DFT results

According to rev-vdW-DF2, the reaction Al(N(CH3)2)Cl* → AlCl* + N(CH3)2* on Al-terminated NiAl(100) has an Al–N distance in the transition state, breaking bond of 2.99 Å, a ν‡ (magnitude of the imaginary frequency, fixed slab) of 141 cm^-1, a net charge on the adsorbate at the saddle point (Bader partitioning) of -1.15 e and a ΔE<sub>ZPE</sub>‡ for the forward reaction of -0.06 eV. According to rev-vdW-DF2, Al(N(CH<sub>3</sub>)<sub>2</sub>)2 → Al(N(CH<sub>3</sub>)<sub>2</sub>) + N(CH<sub>3</sub>)<sub>2</sub> (all species adsorbed, RuAl(110), Al/Ru termination) has an Al–N distance in the transition state, breaking bond of 2.29 Å, a ν‡ (magnitude of the imaginary frequency, fixed slab) of 123 cm^-1, a net charge on the adsorbate at the saddle point (Bader partitioning) of 0.44 e and a ΔE<sub>ZPE</sub>‡ for the forward reaction of 0.01 eV. According to rev-vdW-DF2, the reaction Al(N(CH3)2)3* → Al(N(CH3)2)2* + N(CH3)2* on Al/Sc-terminated Al3Sc(111) precovered with 2.5 (Cp) per nm² (slab cell with a surface area of 2.03 nm²) (remark: the surface itself rearranges) has an Al–N distance in the transition state, breaking bond of 2.77 Å, a ν‡ (magnitude of the imaginary frequency, fixed slab) of 98 cm^-1, a net charge on the adsorbate at the saddle point (Bader partitioning) of -1.08 e and a ΔE<sub>ZPE</sub>‡ for the forward reaction of -0.07 eV. According to rev-vdW-DF2, the reaction Al(N(CH3)3)* → Al* + N(CH3)3* on Al-terminated D023-ZrAl3(110) has an Al–N distance in the transition state, breaking bond of 3.15 Å, a ν‡ (magnitude of the imaginary frequency, fixed slab) of 36 cm^-1, a net charge on the adsorbate at the saddle point (Bader partitioning) of 0.04 e and a ΔE<sub>ZPE</sub>‡ for the forward reaction of -0.06 eV. According to rev-vdW-DF2, the reaction Al(N(CH3)2)(hfac)* → Al(hfac)* + N(CH3)2* on Al/Cu-terminated η2-CuAl(001) (axes b < c < a) (hfac: hexafluoroacetylacetonate) (remark: the saddle has no imaginary mode on a rigid slab) has an Al–N distance in the transition state, breaking bond of 3.41 Å, a net charge on the adsorbate at the saddle point (Bader partitioning) of -2.19 e and a ΔE<sub>ZPE</sub>‡ for the forward reaction of -0.08 eV.